DFT results

With SOGGA, we obtain for CuFSeSr(100) surface (space group No. 129) (6.0 Å slab) an electron affinity of 2.39 eV.
Calculations on a sheet of F₈HfSn₂ (space group No. 12) (1 ML) with HISS yield an electron affinity of 1.30 eV.
Calculations on Gd2S3-type O₃Y₂(001) surface (space group No. 62) (19.2 Å slab) with PBEsol yield an electron affinity of 1.56 eV. As measured, O3Y2 (Ia-3) has an electron affinity of 1.84 eV.
With TM, we obtain for Al₃AsGaP₃(112̄0) surface (space group No. 156) (7.8 Å slab) an electron affinity of 3.86 eV.
With LDA, we obtain for a sheet of HfPtS₃Se (space group No. 6) (1 ML) (remark: doubtful) an electron affinity of 5.45 eV.
With HSE06, we obtain for the (110) surface of KLiMgO2 (space group C2/m) (9.5 Å film) an electron affinity of 1.22 eV.
Calculations on the (10-10) surface of Cu2FeAlO4 (space group P-3m1) (12.2 Å film) with HSE06 (remark: doubtful: this k-mesh is coarse for a metal) yield an electron affinity of 4.32 eV.
With HSE06, we obtain for a sheet of MoSSe₃W (remark: doubtful) an electron affinity of 3.76 eV.
With PBEsol, we obtain for CdMgS₂(010) surface (space group No. 26) (14.1 Å slab) an electron affinity of 4.23 eV.
With r²SCAN+rVV10+SOC, we obtain for the (001) surface of SrPb2F6 (space group Immm) (12.4 Å film) an electron affinity of 2.31 eV.
With HSE06, we obtain for MgO₅Si₂(001) surface (space group No. 63) (9.6 Å slab) an electron affinity of 3.26 eV.
Calculations on HKS(100) surface (space group No. 63) (9.3 Å slab) with WC yield an electron affinity of 1.38 eV.
With r2SCAN, we obtain for a sheet of I₆Mg₂V (space group No. 162) (1 ML) an electron affinity of 3.03 eV.
With rev-vdW-DF2, we obtain for a sheet of H₂HfSe (space group No. 166) (3-layer stack) an electron affinity of 4.81 eV.
With r2SCAN, we obtain for Se₃Sn₂Sr(101̄0) surface (space group No. 164) (3.7 Å slab) an electron affinity of 4.00 eV.
With HSE06, we obtain for Cs₄O₄Rh(010) surface (space group No. 12) (9.9 Å slab) an electron affinity of 2.26 eV.
Calculations on Ba₂CrFO₃(100) surface (space group No. 129) (3.9 Å slab) with PBEsol yield an electron affinity of 1.47 eV.
Calculations on the (010) surface of CsRbPb2Bi2 (space group Imm2) (14.0 Å film) with r2SCAN yield an electron affinity of 2.90 eV.
With HSEsol, we obtain for Cl₄Cs₂O₂Pu(001) surface (space group No. 12) (5.9 Å slab) an electron affinity of 4.80 eV.
Calculations on Be₂MgP₂(112̄0) surface (space group No. 164) (7.3 Å slab) with r2SCAN yield an electron affinity of 3.49 eV.
Calculations on LuO₂(010) surface (space group No. 12) (7.1 Å slab) with HSE06 yield an electron affinity of 1.37 eV.
With HSE06, we obtain for P₂SrZn₂(112̄0) surface (space group No. 164) (4.0 Å slab) an electron affinity of 2.32 eV.
Calculations on the (010) surface of LiLa2ReO6 (space group P21/c) (11.3 Å film) with r2SCAN yield an electron affinity of 3.63 eV.
Calculations on a sheet of ScSe₃Si with SG4 yield an electron affinity of 4.81 eV.